The reaction Mg* + pyridine(g) → Mg(py)* (py = pyridine) at a top Mg atom (originally bonded to 5 F) on MgF2(110) surface (surface unit cell of 1.58 nm²) was studied in rev-vdW-DF2//r2SCAN+rVV10 (remark: not checked against measurements), where its reaction energy of the ligand's uptake equals -1.36 eV.

Within r²SCAN, silicon dangling bond with two N neighbors and one O neighbor, near the interface between Si(001) and Si2N2O (3.5 Å into the amorphous Si2N2O from interface 1, total charge 0, reaction: Si• + H2 → Si-H + H) (remark: one path at one site in one model; only H's modes are counted; not checked against measurements) is found to have a zero-point correction to the forward barrier (with hydrogen) of -0.144 eV, a zero-point correction to the forward barrier (with deuterium) of -0.102 eV, a zero-point correction to the reverse barrier (with hydrogen) of -0.057 eV, a zero-point correction to the reverse barrier (with deuterium) of -0.040 eV, a zero-point correction to the reaction energy (with hydrogen) of -0.087 eV and a zero-point correction to the reaction energy (with deuterium) of -0.061 eV.

Within r2SCAN+rVV10, perovskite SrTiO3 with 3 Sr replaced by Ca in a supercell of 8 formula units (one quasi-random supercell, stress: none, space group: Pm, pseudocubic axes: a ≤ b ≤ c) (remark: not checked against measurements; the perovskite cell's tilts and polarity may come from its cation order) is found to have a mean bond angle at the anions that join octahedra of 163.5 degrees.

an adlayer of atomic Rh on Si-terminated MnP-type RhSi(011) (axes b < a < c) (1.58 nm² cell) was studied in optB88-vdW//rev-vdW-DF2 (remark: not checked against measurements; the surface itself rearranges), where its mean formation energy per adsorbate (12.6 per nm², against Rh(s)) equals 0.30 eV, its mean formation energy per adsorbate (17.7 per nm², against Rh(s)) equals 0.29 eV and its mean formation energy per adsorbate (20.2 per nm², against Rh(s)) equals 0.30 eV.

Within r2SCAN+rVV10, the reaction HfCp(NMe2)3 → C11H22HfN3* + H* (by C-H scission; HfCp(NMe2)3 = (cyclopentadienyl)tris(dimethylamido)hafnium) at a full inhibitor layer of pyridine (bound by pyridine → pyridine*; 2.5 per nm²) on clean (0001) facet of Ru (1.57 nm² surface unit cell) (remark: an unconfirmed saddle) is found to have a reacting C-H distance at the transition state of 2.09 Å, a reacting H-Ru distance at the transition state of 1.71 Å and a reacting C-Ru distance at the transition state of 3.79 Å.

gaseous Co(EtCp)2 (name: bis(ethylcyclopentadienyl)cobalt) was studied in B2GP-PLYP-D3(BJ)//ωB97X-D3(BJ), where its electronic energy of the quartet relative to the doublet equals 0.67 eV.

interstitial O in amorphous In-Ga-O with an In/Ga atomic ratio of 1/2 (at a site where it rests at charge 0 as a peroxide ion, with O bonded to Ga at 1.82 Å, and O bonded to Ga at 1.81 Å, Ga at 2.22 Å) was studied in HSE06 (relaxed in HSE06) (remark: a learned potential made the glass; not checked against measurements, and a related check on crystals missed; one site in one model; includes a lasting rearrangement of the glass; a lower form of another sort isn't counted), where its transition level below conduction band (0/-1) equals 0.79 eV, its transition level below conduction band (-1/-2) equals 2.22 eV, its transition level above valence band (0/-1) equals 2.12 eV and its transition level above valence band (-1/-2) equals 0.68 eV.

The band of the symmetric Si-H stretch of SiH3 bonded to Ge (one mode per cell) at the reacting site after the step SiH3CH3(g) → SiH3* + CH3* (at the two atoms of one dimer (bare Ge and bare Ge)) on Si(001)-2×1 with adsorbed H on all spectator sites (2.4 nm² supercell) was studied in r2SCAN+rVV10 (remark: not checked against measurements; this method's intensities are noisy on Si and Ge, and weak ones by twofold or more; the product may have lower forms), where its infrared intensity (per cell, field normal to the surface) equals 34 km/mol.

SiCl4 + SiH4 → SiHCl3 + SiH3Cl (gas-phase ligand exchange) was studied in PBE0-D3(BJ)//ωB97X-D3(BJ) (remark: not checked against measurements), where its activation enthalpy at 298 K (from separated reactants, singlet path) equals 171.1 kJ/mol.

pyridine adsorbed on bare Si0.5Ge0.5(100), with buckled dimers (p(2×2)) (molecular adsorption, coverage 0.82 nm⁻²) was studied in r2SCAN+rVV10 (remark: this method missed its lab check; one random arrangement of the alloy), where its adsorption energy (negative if bound) equals -1.95 eV.

Within transition-state theory on r2SCAN+rVV10, isopropoxodimethylaluminium adsorbed on a full inhibitor layer of bis(dimethylamino)dimethylsilane (bound by SiMe2(NMe2)2 → SiC4H12N* + C2H6N*; 1.3 per nm²), less one molecule per cell, on bare W(110) (1.48 nm² cell, gas at 10 Pa) (remark: not checked against measurements; with estimated vibrations) is found to have a log10 of the equilibrium fractional coverage by the intact molecule, ignoring reactions (250 °C) of 0.0.

Within ωB97M-V//r2SCAN+rVV10, EtNH2 adsorbed on hydroxylated monoclinic ZrO2(-111), with 4.5 bridging OH per nm² (molecular adsorption, coverage 0.75 nm⁻²) (remark: not checked against measurements) is found to have an adsorption energy (negative if bound) of -1.41 eV.

Within r2SCAN-D4//PBE0-D3(BJ), the gas-phase reaction GeMe3(NEt2) → GeMe3(NHEt) + C2H4 (remark: not checked against measurements) is found to have a reaction enthalpy at 298 K of 75.7 kJ/mol.

The reaction Ru(dmbd)(CO)2* + H2 → RuH(CO)2(dmbd·H)* on amorphous Si3N4 with 4.3 NH2 and 4.3 NH per nm², carrying the product of Ru(dmbd)(CO)3 → Ru(dmbd)(CO)2* + CO (1.16 nm² surface unit cell) was studied in ωB97M-V//r2SCAN+rVV10 (remark: not checked against measurements; a higher saddle may lie on the way; its edge-sharing tetrahedra may be unusually reactive; one patch of a glass that a learned potential made; the slab has a lower form), where its activation barrier (from the adsorbed state) equals 0.97 eV and its transition-state energy (relative to the separated reactants) equals 0.87 eV.

Within r²SCAN, the [1-10] symmetric tilt grain boundary Σ19(116) in bcc molybdenum is found to have a radius of the largest interstitial hole, to the nearest nucleus of 2.23 Å.

the intermediate in the aqueous cleavage of the Si-N bond of Si(OH)3-NHSiF3 (a cluster model of silicon nitride) by acid hydrolysis with H3O⁺ (3 further explicit waters, etchant at 1 mol/L, associative path; at this point: adduct) was studied in ωB97M-V/SMD//B3LYP-D4, where its Si-N Wiberg bond order (bond to the leaving group) equals 0.37, its intrinsic atomic orbital charge on the central Si equals 1.88 e and its intrinsic atomic orbital charge on the leaving N equals -0.98 e.